DFT results

## ZnAgNaSiTe4 (I-4)
DFT-r2SCAN results
remark: doubtful: the cell and its end members may not have kept one structure
enthalpy of mixing ΔH_mix from the I-4 end members Na2ZnSiTe4 and Ag2ZnSiTe4: 5.632 meV/atom